Simulation summary

Formula	Space group	Case	Method	Remark	Result
BVO4	I4_1/amd, tetragonal	-	PET-MAD-S 1.6 (machine-learned potential)	without LO-TO splitting	highest optical phonon frequency at Γ 1006 1/cm
MgZn4SSe4	I-4m2, tetragonal	+1% uniaxial strain along [001]	optB88-vdW	-	atomic volume 23.4 Å³ per atom
Ga6P3AsSb2	P3m1, trigonal	-	r²SCAN	-	calculated band gap E_g 0.00 eV
InGa4P5	I-4	-	HISS+SOC	-	calculated smallest direct gap 2.855 eV
Au2ZnGeTe2Se2	P1	-	r²SCAN	-	density ρ 7.122 g/cc; avg. NN distance r_NN 2.471 angstrom; length of lattice vector a 6.513 angstrom; lattice parameter b 6.585 angstrom; c lattice constant 6.681 angstrom; average distance from the Au site to its 4 nearest neighbors 2.858 angstrom
TiRhBi	F-43m	-	HSE06	-	calculated band gap E_g 1.32 eV
In3GaAlP5	Cm	-	GGA-PBEsol	doubtful	ε_∞ (isotropic average) 10.46; n_avg (long-wavelength limit, mean over directions) 3.234
Ge3Sn	P3m1	-	r²SCAN	-	density ρ 5.412 g/cc; avg. NN distance r_NN 2.515 angstrom; length of lattice vector a 4.162 angstrom; c lattice constant 6.884 angstrom; average distance from the Sn site to its 4 nearest neighbors 2.609 angstrom
Sn3Ge2S10	P-3m1, trigonal	-1.6% biaxial strain in the (0001) plane	vdW-DF3-opt1	-	calculated band gap E_g 0.56 eV
ZnMoS4	P2/c	-	r2SCAN+rVV10+SOC	-	atomic volume 20.4 Å³ per atom
stannite-type Cu2ZnSiTe4	-	at 6 GPa	PET-OMat-S (machine-learned potential)	-	lowest optical phonon frequency at Γ (imaginary shown as negative) 39.58 1/cm
ZrCr2	Fd-3m	on the lattice of NbCr2	OFR2	-	calculated band gap E_g 0.00 eV